Computed values

Calculations on substitutional iron (FeC) in carbon [Fd-3m] (charge state q = 0) with r²SCAN + T-matrix and Boltzmann transport (remark: this method missed its lab check) yield a threshold defect concentration (lowering the lattice thermal conductivity at 300 K by 10%) of 1.6e+18 cm⁻³ and a threshold defect concentration (lowering the lattice thermal conductivity at 300 K by 50%) of 2.5e+19 cm⁻³. Calculations on a cobalt dopant on a silicon site (CoSi) in 4H-silicon carbide (polytype 4H, site Si_h, q = +1, carrier scattering excluded, direction-averaged) with PBEsol (partly with r²SCAN force constants) + T-matrix and Boltzmann transport (remark: the same calculation in r2SCAN missed its lab check on dopants that give free carriers; the defect's scattering is probably a little low; from a small supercell, whose images affect the defect strongly) yield a threshold defect concentration (lowering the lattice thermal conductivity at 300 K by 10%) of 6.2e+18 cm⁻³ and a threshold defect concentration (lowering the lattice thermal conductivity at 300 K by 50%) of 1.1e+20 cm⁻³. Calculations on an antimony dopant on an aluminum site (SbAl) in alpha-alumina (neutral charge state, isotropic average) with r²SCAN + T-matrix and Boltzmann transport (remark: this method missed its lab check; may not be converged in the phonon mesh) yield a threshold defect concentration (lowering the lattice thermal conductivity at 300 K by 10%) of 1.5e+19 cm⁻³ and a threshold defect concentration (lowering the lattice thermal conductivity at 300 K by 50%) of 2.8e+20 cm⁻³. With PBEsol (partly with r²SCAN force constants) + T-matrix and Boltzmann transport, we obtain for an interstitial lithium atom (Li(i)) in β-silicon nitride (defects of charge +1, no scattering by free electrons or holes, mean over crystal directions) (remark: the same calculation in r2SCAN missed its lab check on dopants that give free carriers; the defect's scattering is probably a little low; this method makes the pure crystal's conductivity far too high; a defect's relative effect may be much too large; rough, as an atom is too loosely held to be harmonic) a threshold defect concentration (lowering the lattice thermal conductivity at 300 K by 10%) of 6.3e+19 cm⁻³.